First-principles data

With r2SCAN + a Boltzmann size-effect model, we obtain for fluorite-type CoSi2 [Fm-3m, cubic] (orientation-averaged, single crystal, diffuse surface scattering (p = 0)) (remark: not checked against measurements; its bulk resistivity comes from a calculation that missed its lab check) a resistivity at 295 K for a film thickness of 5 nm of 17.6 μΩ·cm, a resistivity at 295 K for a film thickness of 10 nm of 13.3 μΩ·cm, a resistivity at 295 K for a film thickness of 20 nm of 10.9 μΩ·cm and a resistivity at 295 K for a film thickness of 50 nm of 9.56 μΩ·cm.

Calculations on orthorhombic Mg2Cu [Fddd, orthorhombic] (upper face (111), I parallel to the (111) plane and ⊥ [1-10], single grain, diffuse surfaces (p = 0), lattice axes ordered a < b < c) with r2SCAN + a Boltzmann size-effect model (remark: not checked against measurements; its bulk resistivity comes from a calculation that missed its lab check) yield a resistivity at 295 K for a film thickness of 5 nm of 22.5 μΩ·cm, a resistivity at 295 K for a film thickness of 10 nm of 15.6 μΩ·cm and a resistivity at 295 K for a film thickness of 20 nm of 11.6 μΩ·cm.

Calculations on tetragonal Pd5AgP [P4/mmm, tetragonal] (orientation-averaged, single crystal, diffuse surface scattering (p = 0)) with PBEsol + a Boltzmann size-effect model (remark: not checked against measurements; its bulk resistivity comes from a calculation that missed its lab check) yield a resistivity at 295 K for a film thickness of 5 nm of 20.8 μΩ·cm, a resistivity at 295 K for a film thickness of 10 nm of 15.3 μΩ·cm, a resistivity at 295 K for a film thickness of 20 nm of 12.3 μΩ·cm and a resistivity at 295 K for a film thickness of 50 nm of 10.4 μΩ·cm.

With r2SCAN + a Boltzmann size-effect model, we obtain for orthorhombic MgNiGe [Pnma, orthorhombic] ((011) single crystal, transport along [100], fully diffuse surface scattering (p = 0)) (remark: not checked against measurements; its bulk resistivity comes from a calculation that missed its lab check) a resistivity at 295 K for a film thickness of 5 nm of 60.0 μΩ·cm, a resistivity at 295 K for a film thickness of 10 nm of 45.6 μΩ·cm and a resistivity at 295 K for a film thickness of 20 nm of 37.9 μΩ·cm.

Calculations on δ-Ni2Si (orientation-averaged, single crystal, diffuse surface scattering (p = 0)) with r2SCAN + a Boltzmann size-effect model (remark: not checked against measurements; its bulk resistivity comes from a calculation that missed its lab check) yield a resistivity at 295 K for a film thickness of 5 nm of 29.9 μΩ·cm, a resistivity at 295 K for a film thickness of 10 nm of 24.0 μΩ·cm, a resistivity at 295 K for a film thickness of 20 nm of 20.9 μΩ·cm and a resistivity at 295 K for a film thickness of 50 nm of 19.1 μΩ·cm.

Calculations on breithauptite (NiSb) ((11-20) single crystal, transport along [0001], fully diffuse surface scattering (p = 0)) with r2SCAN + a Boltzmann size-effect model (remark: not checked against measurements; its bulk resistivity comes from a calculation that missed its lab check) yield a resistivity at 295 K for a film thickness of 5 nm of 21.6 μΩ·cm, a resistivity at 295 K for a film thickness of 10 nm of 15.8 μΩ·cm and a resistivity at 295 K for a film thickness of 20 nm of 12.4 μΩ·cm.

Calculations on hexagonal Ti2InC [P6_3/mmc, hexagonal] ((10-11) surface orientation, in-plane transport direction orthogonal to [-12-10], no grain boundaries, purely diffuse surface scattering) with r2SCAN + a Boltzmann size-effect model (remark: not checked against measurements; its bulk resistivity comes from a calculation that missed its lab check) yield a resistivity at 295 K for a film thickness of 5 nm of 111 μΩ·cm, a resistivity at 295 K for a film thickness of 10 nm of 78.1 μΩ·cm and a resistivity at 295 K for a film thickness of 20 nm of 60.1 μΩ·cm.

With r2SCAN + a Boltzmann size-effect model, we obtain for MgIn [P4/mmm] ((001) top surface, current in that plane and perpendicular to [100], single crystal with fully diffuse surfaces) (remark: not checked against measurements; its bulk resistivity comes from a calculation that missed its lab check) a resistivity at 295 K for a film thickness of 5 nm of 10.3 μΩ·cm, a resistivity at 295 K for a film thickness of 10 nm of 7.72 μΩ·cm and a resistivity at 295 K for a film thickness of 20 nm of 6.36 μΩ·cm.

With r2SCAN + a Boltzmann size-effect model, we obtain for A15 Mo3Al [Pm-3n, cubic] ((111) single crystal, transport along [10-1], fully diffuse surface scattering (p = 0)) (remark: not checked against measurements; its bulk resistivity comes from a calculation that missed its lab check) a resistivity at 295 K for a film thickness of 5 nm of 33.3 μΩ·cm, a resistivity at 295 K for a film thickness of 10 nm of 27.0 μΩ·cm and a resistivity at 295 K for a film thickness of 20 nm of 24.0 μΩ·cm.

Calculations on rhombohedral Mg2Ni3P [R-3m, rhombohedral] ((10-11) surface orientation, in-plane transport direction orthogonal to [01-1-1], no grain boundaries, purely diffuse surface scattering) with r2SCAN + a Boltzmann size-effect model (remark: not checked against measurements; its bulk resistivity comes from a calculation that missed its lab check) yield a resistivity at 295 K for a film thickness of 5 nm of 31.6 μΩ·cm, a resistivity at 295 K for a film thickness of 10 nm of 26.6 μΩ·cm and a resistivity at 295 K for a film thickness of 20 nm of 23.9 μΩ·cm.

Calculations on Heusler Pd2ScAl ((001) surface orientation, in-plane transport direction orthogonal to [110], no grain boundaries, purely diffuse surface scattering) with r2SCAN + a Boltzmann size-effect model (remark: not checked against measurements; its bulk resistivity comes from a calculation that missed its lab check; the lattice has imaginary phonons at 295 K in one or more functionals) yield a resistivity at 295 K for a film thickness of 5 nm of 27.1 μΩ·cm, a resistivity at 295 K for a film thickness of 10 nm of 24.0 μΩ·cm and a resistivity at 295 K for a film thickness of 20 nm of 22.5 μΩ·cm.

Calculations on δ-Pd2Al3 [P-3m1, trigonal] ((10-10) single crystal, transport along [-12-10], fully diffuse surface scattering (p = 0)) with r2SCAN + a Boltzmann size-effect model (remark: not checked against measurements; its bulk resistivity comes from a calculation that missed its lab check) yield a resistivity at 295 K for a film thickness of 5 nm of 18.6 μΩ·cm, a resistivity at 295 K for a film thickness of 10 nm of 12.6 μΩ·cm and a resistivity at 295 K for a film thickness of 20 nm of 9.15 μΩ·cm.

Calculations on tetragonal WSi2 (orientation-averaged, single crystal, diffuse surface scattering (p = 0)) with r2SCAN + a Boltzmann size-effect model (remark: not checked against measurements; its bulk resistivity comes from a calculation that missed its lab check) yield a resistivity at 295 K for a film thickness of 5 nm of 55.7 μΩ·cm, a resistivity at 295 K for a film thickness of 10 nm of 35.3 μΩ·cm, a resistivity at 295 K for a film thickness of 20 nm of 23.9 μΩ·cm and a resistivity at 295 K for a film thickness of 50 nm of 16.2 μΩ·cm.

Calculations on NiAs-type PtPb (orientation-averaged, single crystal, diffuse surface scattering (p = 0)) with RPBE + a Boltzmann size-effect model (remark: not checked against measurements; its bulk resistivity comes from a calculation that missed its lab check) yield a resistivity at 295 K for a film thickness of 5 nm of 35.4 μΩ·cm, a resistivity at 295 K for a film thickness of 10 nm of 29.2 μΩ·cm, a resistivity at 295 K for a film thickness of 20 nm of 26.0 μΩ·cm and a resistivity at 295 K for a film thickness of 50 nm of 24.2 μΩ·cm.

Calculations on Heusler Ru2NbAl (orientation-averaged, single crystal, diffuse surface scattering (p = 0)) with r2SCAN + a Boltzmann size-effect model (remark: not checked against measurements; its bulk resistivity comes from a calculation that missed its lab check; it has a gap in HSE06, so may be no metal) yield a resistivity at 295 K for a film thickness of 5 nm of 237 μΩ·cm, a resistivity at 295 K for a film thickness of 10 nm of 153 μΩ·cm, a resistivity at 295 K for a film thickness of 20 nm of 105 μΩ·cm and a resistivity at 295 K for a film thickness of 50 nm of 71.5 μΩ·cm.

Calculations on ThCr2Si2-type ScCo2Si2 ((111) single crystal, transport along [1-10], fully diffuse surface scattering (p = 0)) with r2SCAN + a Boltzmann size-effect model (remark: not checked against measurements; its bulk resistivity comes from a calculation that missed its lab check) yield a resistivity at 295 K for a film thickness of 5 nm of 33.8 μΩ·cm, a resistivity at 295 K for a film thickness of 10 nm of 26.2 μΩ·cm and a resistivity at 295 K for a film thickness of 20 nm of 22.3 μΩ·cm.

Calculations on cubic PtCu3 [Pm-3m, cubic] ((111) single crystal, transport along [10-1], fully diffuse surface scattering (p = 0)) with r2SCAN + a Boltzmann size-effect model (remark: not checked against measurements; its bulk resistivity comes from a calculation that missed its lab check) yield a resistivity at 295 K for a film thickness of 5 nm of 12.3 μΩ·cm, a resistivity at 295 K for a film thickness of 10 nm of 7.98 μΩ·cm and a resistivity at 295 K for a film thickness of 20 nm of 5.62 μΩ·cm.

With r2SCAN + a Boltzmann size-effect model, we obtain for C14 Laves phase LuOs2 ((10-10) surface orientation, in-plane transport direction orthogonal to [-12-10], no grain boundaries, purely diffuse surface scattering) (remark: not checked against measurements; its bulk resistivity comes from a calculation that missed its lab check; the mean free path is too short for Boltzmann transport to be reliable) a resistivity at 295 K for a film thickness of 5 nm of 51.4 μΩ·cm, a resistivity at 295 K for a film thickness of 10 nm of 49.6 μΩ·cm and a resistivity at 295 K for a film thickness of 20 nm of 48.8 μΩ·cm.

Calculations on fcc Li ((110) surface orientation, in-plane transport direction orthogonal to [1-10], no grain boundaries, purely diffuse surface scattering) with r2SCAN + a Boltzmann size-effect model yield a resistivity at 295 K for a film thickness of 5 nm of 18.2 μΩ·cm, a resistivity at 295 K for a film thickness of 10 nm of 13.4 μΩ·cm and a resistivity at 295 K for a film thickness of 20 nm of 10.9 μΩ·cm.

Calculations on tetragonal ScCu2Si2 [I4/mmm, tetragonal] ((100) single crystal, transport along [010], fully diffuse surface scattering (p = 0)) with r2SCAN + a Boltzmann size-effect model (remark: not checked against measurements; its bulk resistivity comes from a calculation that missed its lab check) yield a resistivity at 295 K for a film thickness of 5 nm of 29.1 μΩ·cm, a resistivity at 295 K for a film thickness of 10 nm of 20.2 μΩ·cm and a resistivity at 295 K for a film thickness of 20 nm of 14.9 μΩ·cm.

Calculations on HfMo2 [Fd-3m] ((001) top surface, current in that plane and perpendicular to [110], single crystal with fully diffuse surfaces) with r2SCAN + a Boltzmann size-effect model (remark: not checked against measurements; its bulk resistivity comes from a calculation that missed its lab check) yield a resistivity at 295 K for a film thickness of 5 nm of 22.9 μΩ·cm, a resistivity at 295 K for a film thickness of 10 nm of 17.9 μΩ·cm and a resistivity at 295 K for a film thickness of 20 nm of 14.9 μΩ·cm.

With r2SCAN + a Boltzmann size-effect model, we obtain for cubic ScRu3C [Pm-3m, cubic] ((110) surface orientation, in-plane transport direction orthogonal to [001], no grain boundaries, purely diffuse surface scattering) (remark: not checked against measurements; its bulk resistivity comes from a calculation that missed its lab check) a resistivity at 295 K for a film thickness of 5 nm of 20.8 μΩ·cm, a resistivity at 295 K for a film thickness of 10 nm of 17.2 μΩ·cm and a resistivity at 295 K for a film thickness of 20 nm of 15.2 μΩ·cm.

Calculations on hexagonal NbSi2 ((11-20) single crystal, transport along [0001], fully diffuse surface scattering (p = 0)) with r2SCAN + a Boltzmann size-effect model (remark: not checked against measurements; its bulk resistivity comes from a calculation that missed its lab check) yield a resistivity at 295 K for a film thickness of 5 nm of 31.4 μΩ·cm, a resistivity at 295 K for a film thickness of 10 nm of 26.1 μΩ·cm and a resistivity at 295 K for a film thickness of 20 nm of 23.5 μΩ·cm.

With RPBE + a Boltzmann size-effect model, we obtain for cubic Ni2ZrAl [Fm-3m, cubic] ((110) surface orientation, in-plane transport direction orthogonal to [1-10], no grain boundaries, purely diffuse surface scattering) (remark: not checked against measurements; its bulk resistivity comes from a calculation that missed its lab check; the lattice has imaginary phonons at 295 K in one or more functionals) a resistivity at 295 K for a film thickness of 5 nm of 64.5 μΩ·cm, a resistivity at 295 K for a film thickness of 10 nm of 61.9 μΩ·cm and a resistivity at 295 K for a film thickness of 20 nm of 60.5 μΩ·cm.